DFT results

| crystal | symmetry | method | remark | result | expt. |
|---|---|---|---|---|---|
| BiAsO4 | I-4 | MACE-MPA-0 (machine-learned potential) | - | formation energy -1.3 eV atom⁻¹ | BiAsO4 (phase not stated): formation enthalpy -795.21 kJ/mol (298.15 K) |
| L12 LaPd3 | Pm-3m | DFT-PBE | without LO-TO splitting | highest phonon wavenumber at q = 0 (without LO–TO splitting) 153 cm^-1 | - |